Calculated properties

SrPu2O8 [C2/m, no. 12] | DFT (r2SCAN) | electron density-of-states effective mass 16 m₀ | conduction band effective density of states Nc at 300 K 1.6e+21 cm^-3 | energy difference from the first conduction band to the next with the same spin 0.08 eV | mh 9.3 m₀ | hole density-of-states effective mass 15 m₀ | Nv at 300 K 1.4e+21 cm^-3
GaH2(BH4) [C2/c, no. 15] | r²SCAN+rVV10 | electron density-of-states effective mass 0.82 m₀ | conduction band effective density of states Nc at 300 K 1.9e+19 cm^-3 | energy offset of the second conduction band from the first 0.15 eV | mh 1.5 m₀ | hole density-of-states effective mass 2.4 m₀ | Nv at 300 K 9.1e+19 cm^-3
Rb2AgInCl6 [R-3] | r²SCAN+rVV10 | electron density-of-states effective mass 0.36 m₀ | conduction band effective density of states Nc at 300 K 5.5e+18 cm^-3 | energy offset of the second conduction band from the first 3.45 eV | mh 0.95 m₀ | hole density-of-states effective mass 5.4 m₀ | Nv at 300 K 3.2e+20 cm^-3
Ag2BiScSe4 [P2/m, no. 10] | DFT (r2SCAN) | electron density-of-states effective mass 0.25 m₀ | conduction band effective density of states Nc at 300 K 3.2e+18 cm^-3 | energy offset of the second conduction band from the first 0.44 eV | mh 0.22 m₀ | hole density-of-states effective mass 0.30 m₀ | Nv at 300 K 4e+18 cm^-3
Fr3Ca2Cl7 [I4/mmm, no. 139] | r²SCAN+rVV10 | electron density-of-states effective mass 0.42 m₀ | conduction band effective density of states Nc at 300 K 6.9e+18 cm^-3 | energy offset of the second conduction band from the first 0.46 eV | mh 7.8 m₀ | hole density-of-states effective mass 11 m₀ | Nv at 300 K 9.1e+20 cm^-3
S4Br2O15 [P1] | r²SCAN+rVV10 | electron density-of-states effective mass 6.7 m₀ | conduction band effective density of states Nc at 300 K 4.3e+20 cm^-3 | energy offset of the second conduction band from the first 0.40 eV | mh 20 m₀ | hole density-of-states effective mass 19 m₀ | Nv at 300 K 2.1e+21 cm^-3
BaBeCl4 [P2_1/m, no. 11] | r²SCAN+rVV10 | electron density-of-states effective mass 5.3 m₀ | conduction band effective density of states Nc at 300 K 3.1e+20 cm^-3 | energy offset of the second conduction band from the first 0.00 eV | mh 3.7 m₀ | hole density-of-states effective mass 5.7 m₀ | Nv at 300 K 3.4e+20 cm^-3
K6RhF12 [P-1] | DFT (r2SCAN) | electron density-of-states effective mass 19 m₀ | conduction band effective density of states Nc at 300 K 2e+21 cm^-3 | energy difference from the first conduction band to the next with the same spin 0.21 eV | energy of the opposite-spin conduction band minimum above the CBM 2.26 eV | hole density-of-states effective mass 26 m₀ | Nv at 300 K 3.4e+21 cm^-3
CaMnO2Cl [C2/m] | r²SCAN+U | electron density-of-states effective mass 2.4 m₀ | conduction band effective density of states Nc at 300 K 9.1e+19 cm^-3 | energy difference from the first conduction band to the next with the same spin 2.25 eV | mh 6.2 m₀ | hole density-of-states effective mass 16 m₀ | Nv at 300 K 1.7e+21 cm^-3
SrO [P63/mmc] | DFT (r2SCAN) | electron density-of-states effective mass 1.4 m₀ | conduction band effective density of states Nc at 300 K 4.3e+19 cm^-3 | energy offset of the second conduction band from the first 0.00 eV | mh 1.4 m₀ | hole density-of-states effective mass 1.5 m₀ | Nv at 300 K 4.8e+19 cm^-3
C13H15Cl2NO [P2_1, no. 4] | r²SCAN+rVV10 | electron density-of-states effective mass 8.6 m₀ | conduction band effective density of states Nc at 300 K 6.3e+20 cm^-3 | energy offset of the second conduction band from the first 0.00 eV | mh 3.7 m₀ | hole density-of-states effective mass 8.6 m₀ | Nv at 300 K 6.3e+20 cm^-3
GaPaF6 [Fm-3m, no. 225] | DFT (r2SCAN) | electron density-of-states effective mass 43 m₀ | conduction band effective density of states Nc at 300 K 7.1e+21 cm^-3 | energy offset of the second conduction band from the first 0.56 eV | mh 2.7 m₀ | hole density-of-states effective mass 6.1 m₀ | Nv at 300 K 3.7e+20 cm^-3
C11H6ClN4O3Re [P-1] | r²SCAN+rVV10 | electron density-of-states effective mass 4.4 m₀ | conduction band effective density of states Nc at 300 K 2.3e+20 cm^-3 | energy offset of the second conduction band from the first 0.05 eV | hole density-of-states effective mass 16 m₀ | Nv at 300 K 1.7e+21 cm^-3 | energy offset between the first and second valence bands 0.02 eV
WMn2P12 [C2/c, no. 15] | DFT (r2SCAN) | electron density-of-states effective mass 2.1 m₀ | conduction band effective density of states Nc at 300 K 7.6e+19 cm^-3 | energy offset of the second conduction band from the first 0.63 eV | mh 1.1 m₀ | hole density-of-states effective mass 1.0 m₀ | Nv at 300 K 2.7e+19 cm^-3
arsenopyrite (FeAsS) | DFT (r2SCAN) | electron density-of-states effective mass 2.9 m₀ | conduction band effective density of states Nc at 300 K 1.2e+20 cm^-3 | energy offset of the second conduction band from the first 0.39 eV | mh 2.6 m₀ | hole density-of-states effective mass 9.0 m₀ | Nv at 300 K 6.8e+20 cm^-3
Ba3SiO [Imma] | r²SCAN+rVV10 | electron density-of-states effective mass 0.32 m₀ | conduction band effective density of states Nc at 300 K 4.6e+18 cm^-3 | energy offset of the second conduction band from the first 0.02 eV | mh 0.29 m₀ | hole density-of-states effective mass 0.38 m₀ | Nv at 300 K 5.8e+18 cm^-3